First-principles data

Crystal	Space group	Case	Theory	Ideal tensile strength σ_ideal [GPa]	ε at σ_max in tension [%]
monoclinic NaAgF₄	C2/m, monoclinic	along: 0 0 1	DFT (r2SCAN)	5.0	20